{"compound": "rhombohedral LaMnO3", "space_group": "R-3c", "system": "double counting: following, kelvin: 600", "method": "PBEsol+DMFT at 600 K", "magnetic ions' share of the states at the poorer edge of the gap by DMFT, taken as 0 if there is no gap or a wide band sets it [%]": 0.0}
{"compound": "tetragonal NbFeRh2", "space_group": "P4/mmm", "system": "double counting: fixed, kelvin: 600", "method": "PBEsol+DMFT at 600 K with a fixed double counting", "magnetic ions' share of the states at the poorer edge of the gap by DMFT, taken as 0 if there is no gap or a wide band sets it [%]": 0.0}
{"compound": "tetragonal VOBr", "space_group": "P4/mmm", "system": "double counting: following, kelvin: 600", "method": "PBEsol+DMFT at 600 K", "magnetic ions' share of the states at the poorer edge of the gap by DMFT, taken as 0 if there is no gap or a wide band sets it [%]": 0.0}
{"compound": "Ta2Mn3OsC", "space_group": "P4/mmm", "system": "double counting: fixed, kelvin: 600", "method": "PBEsol+DMFT at 600 K with a fixed double counting", "magnetic ions' share of the states at the poorer edge of the gap by DMFT, taken as 0 if there is no gap or a wide band sets it [%]": 0.0}
{"compound": "TmCuO3", "space_group": "R3c", "system": "double counting: following, kelvin: 600", "method": "PBEsol+DMFT at 600 K", "remark": "4f levels left out", "magnetic ions' share of the states at the poorer edge of the gap by DMFT, taken as 0 if there is no gap or a wide band sets it [%]": 0.0}
{"compound": "Ti2CuSb3", "space_group": "P-4m2", "system": "double counting: fixed, kelvin: 600", "method": "PBEsol+DMFT at 600 K with a fixed double counting", "magnetic ions' share of the states at the poorer edge of the gap by DMFT, taken as 0 if there is no gap or a wide band sets it [%]": 0.0}
{"compound": "rhombohedral Li3FeF6", "space_group": "R3", "system": "double counting: following, kelvin: 600", "method": "PBEsol+DMFT at 600 K", "magnetic ions' share of the states at the poorer edge of the gap by DMFT, taken as 0 if there is no gap or a wide band sets it [%]": 49}
{"compound": "tetragonal LaFeAsO", "space_group": "P4/nmm", "system": "double counting: following, kelvin: 600", "method": "PBEsol+DMFT at 600 K", "magnetic ions' share of the states at the poorer edge of the gap by DMFT, taken as 0 if there is no gap or a wide band sets it [%]": 0.0}